Si(001)-(2×1) slab with the remaining surface sites passivated by hydrogen, band of the twist of SiH2 bonded to C and Ge (mixed with the rock of CH3 bonded to Si; one mode per cell) at the reacting site after the step SiH3CH3(g) → SiH2CH3* + H* (at the two atoms of one dimer (bare Ge and bare Ge)), simulation cell of 2.4 nm²; r²SCAN+rVV10 (remark: the product may have lower forms); harmonic wavenumber 608 cm-1; harmonic wavenumber with D in place of H 436 cm-1
α-cristobalite SiO2(101) surface with 4.9 single silanol groups per nm², band of the skeletal bend at CH bonded to two C and Hf (the higher in wavenumber of 2 such; 2 modes per cell) at the reacting site after the step O-H* + Hf(MeCp)2Me(OMe) → O-Hf(MeCp)2(OMe)* + CH4, simulation cell of 1.6 nm²; rev-vdW-DF2 (remark: such values missed their lab check in r2SCAN+rVV10; the product may have lower forms); harmonic wavenumber (intensity-weighted mean) 845 cm-1